DFT results

formula  space group  case  functional  remark  result
amorphous InGaZnO4 (cooled at 270 K/ps)  -  Zn atom (bonded to 3 O and 1 H; to 4 O without the defect; 1.79 Å from the defect) at an O vacancy holding one H (charge +1; as H on metal; the missing O was bonded to 1 In, 1 Ga and 2 Zn; nearest metals Ga at 1.9 Å, In at 2.2 Å, Zn at 2.3 Å, Zn at 2.5 Å and Zn at 3.6 Å)  r2SCAN  not checked against measurements; a learned potential made the glass; includes a lasting rearrangement of the glass; without the cell's charged background, about 0.2 eV higher per unit of positive charge; with the core hole its sign may differ  Zn 1s binding energy shift without final-state effects, relative to the Zn average in the defect-free film 0.45 eV; initial-state ΔBE(Zn 1s) vs. the same atom without the defect 0.58 eV
diamond cubic Si  -  molybdenum interstitial migration, path: the lowest for long-range travel, charge 0  r2SCAN  a change of spin could lower the barrier; this method missed its lab check  migration barrier at a hydrostatic volumetric strain of -1.5% 2.368 eV; migration barrier at a hydrostatic volumetric strain of +1.5% 2.095 eV; minimum hopping barrier among orientations at ε_biaxial = -2% in the (001) plane 2.379 eV; minimum hopping barrier among orientations at ε_biaxial = +2% in the (001) plane 1.945 eV; migration energy at -1% strain under uniaxial stress along [110], most favorable orientation 2.251 eV; migration energy at +1% strain under uniaxial stress along [110], most favorable orientation 2.154 eV
O-transfer step from adsorbed IrO2 to the Ir(211) surface, IrO2* → IrO* + O*  -  -  optB88-vdW//rev-vdW-DF2  this method puts whole depositions too far uphill  reaction energy at infinite separation of the adsorbed species -0.90 eV
Si2=N• dangling bond near the Si3N4/polar Al0.25Ga0.75N interfaces  -  1.8 Å into the amorphous Si3N4 from interface 2, the N face, (000-1), of Al0.25Ga0.75N against Si3N4, total charge 0, reaction: among the atoms of N• + H2, a step that breaks N-H and N-H and forms N-Si, N-H and Si-H  r2SCAN+rVV10  one path at one site in one model; not checked against measurements  formation energy of the initial state from the neutral dangling bond and gas-phase H2 -2.12 eV; total-energy change from separated reactants to separated products -0.04 eV
rhombohedral YOF  -  titanium at an interstitial site (Ti_i), using elemental reference phases for the atomic chemical potentials  HSE06  a lower state may be missing; a hybrid suits this metal reservoir poorly; not checked against measurements  midgap formation energy 0.70 eV; most stable charge state with the Fermi level at midgap 2 e; defect formation energy of the +4 charge state for EF at the valence band edge -10.41 eV; defect formation energy of the +3 charge state for EF at the valence band edge -8.24 eV; defect formation energy of the +2 charge state for EF at the valence band edge -5.93 eV; defect formation energy of the +1 charge state for EF at the valence band edge -0.80 eV
TiCl4/SiH3CH3 thermal ALD process for TiSi2 on Si-terminated TiSi2(111) (C54 phase)  -  doses: 10 Pa for 2 s then 100 Pa for 10 s, with 5 s purges  a mean-field microkinetic model on r2SCAN+rVV10//rev-vdW-DF2 (worse than guessing on published processes)  this model missed its lab check; saturation is unsure, as dense layers rebuild the surface; no growth of TiSi2, with solid C favoured; that may be false, as this functional puts deposition too far uphill  net growth per cycle (GPC) of Si at 300 °C 0.00 atoms/nm²; net growth per cycle (GPC) of Ti at 300 °C 0.00 atoms/nm²; net growth per cycle (GPC) of Si at 400 °C 0.00 atoms/nm²; net growth per cycle (GPC) of Ti at 400 °C 0.00 atoms/nm²
gaseous Zr(MeCp)⁻  -  triplet, anion of: (methylcyclopentadienyl)zirconium  ωB97M-V//ωB97X-D3(BJ)  spin-contaminated  electronic energy of the quintet relative to the triplet 0.40 eV
Cu2O(100) surface bearing 5.6 bridging OH groups per nm², representing the native oxide of copper  -  reaction O-H* + HfCl4 → O-HfCl3* + HCl at a full inhibitor layer of butanethiol (bound by BuSH + OH* → C4H9S* + H2O; 5.6 per nm²), less one molecule per cell,, surface cell area 1.43 nm², p = 10 Pa  transition-state theory on r2SCAN+rVV10  not checked against measurements; with estimated vibrations  Arrhenius Ea of the reaction from the adsorbed state at 250 °C 0.75 eV; log10 A (s⁻¹), reaction from the adsorbed state, 250 °C 12.2; log10 of the rate constant from the adsorbed state in s⁻¹ at 250 °C 4.9; decadic logarithm of the reverse reaction rate constant, k in s⁻¹, at 250 °C 11.4; log10 of the fraction of impinging molecules that react at 250 °C -8.7
a-In–Ga–Zn–O with cation ratio In:Ga:Zn = 1:1:2  -  Ga atom (bonded to 4 O; 3.47 Å from the defect) at interstitial H (charge +1; as a hydroxyl; nearest metals Zn at 2.6 Å, In at 2.6 Å, In at 2.8 Å, Zn at 2.8 Å and Ga at 3.0 Å)  LAK on r2SCAN geometries  such values missed their lab check; a learned potential made the glass; the sign means little, as η is near 1  C_Q (e²qQ/h) of ⁷¹Ga -14.8 MHz
CoSi  P213  free-standing 1 nm diameter [110] nanowire, 46 atoms per repeat, as Co23Si23, 300 K, current along the wire  r2SCAN  not checked against measurements; magnetic here, unlike the bulk, perhaps spuriously  G_ball (ΔEF = -0.2 eV) 1.54 G₀; G_ball (ΔEF = -0.1 eV) 1.97 G₀; G_ball (ΔEF = +0.1 eV) 0.761 G₀; G_ball (ΔEF = +0.2 eV) 1.06 G₀
atomic Si adsorbed on Al-terminated RuAl(100)  -  -  optB88-vdW//rev-vdW-DF2  the same calculation in rev-vdW-DF2 missed its lab check  formation energy referenced to gas-phase SiH4 and H2 0.10 eV
monoclinic P21/c ZrO2 co-doped with La (3.12%) and Nb (3.12%) on the cation sublattice  -  cell and ions relaxed to zero stress, single Zr30LaNbO64 SQS cell  r2SCAN  not checked against measurements  direction-averaged optical permittivity 4.90
amorphous In-Ga oxide (In:Ga = 2:1)  -  In atom (bonded to 6 O; 3.48 Å from the defect) at interstitial H (charge -1; as H on metal; nearest metals In at 1.9 Å, In at 2.0 Å, In at 2.4 Å, Ga at 2.7 Å and Ga at 3.2 Å)  r2SCAN  not checked against measurements; a learned potential made the glass; usually not the lowest form at this charge; without the cell's charged background, about 0.2 eV higher per unit of positive charge; with the core hole its sign may differ  In 1s binding energy shift without final-state effects, relative to the In average in the defect-free film -0.44 eV; initial-state ΔBE(In 1s) vs. the same atom without the defect -0.05 eV
gas-phase reaction MoMeCl5 → MoCl5 + Me  -  -  r2SCAN-D4//PBE0-D3(BJ)  -  BDE at 298 K 48.5 kJ mol⁻¹
a-In–Ga–Zn–O with cation ratio In:Ga:Zn = 2:1:1  -  99 O atoms, quenched, defect-free, sample ID 7  r2SCAN  not checked against measurements; a learned potential made the glass  std dev of initial-state ΔBE(O 1s) over atomic sites 0.32 eV; min. O 1s ΔEB (initial state, vs. mean) -0.68 eV; maximum initial-state O 1s binding-energy shift relative to the mean over these atoms 0.89 eV
gaseous SiMe(OEt)  -  name: ethoxo(methyl)silicon  PBE0-D3(BJ)//ωB97X-D3(BJ)  not checked against measurements  vertical ionization energy 8.13 eV; adiabatic ionisation potential (AIP) 7.65 eV